First-principles data

We ran LDA on r2SCAN+rVV10 geometries on a freestanding ZrO₂ membrane with (-111) faces and 6 cation layers, derived from the monoclinic P21/c polymorph (clean surfaces, 1 Zn substituting for Zr and 1 O vacancy per 44 Å² cell, dopants in the subsurface (second) cation layer) (remark: not checked against measurements) and found that its energy of solution with wurtzite ZnO as reactant and monoclinic ZrO₂ as product is 1.727 eV per Zn and its ΔE_vac(doped) − ΔE_vac(undoped) with ΔE_vac taken as dopant-side face minus far face is -0.01 eV.